First-principles data

When an O atom (bonded to 1 H at 1.00 Å and 2 Ge at 1.81 to 2.06 Å; bonded to the added H; 1.9 Å into the amorphous GeO2 from the interface) at interstitial H (charge -1; 1.0 Å into the amorphous GeO2 from the interface) in a stack of GeO2 on Ge(001) is calculated with HSE06 (remark: one small model of the interface; includes a wider rearrangement of the stack; atoms move off their sites; the H stays a proton, with its electrons on the stack's own atoms), the IAO partial charge on O in the ground state is -0.75 e.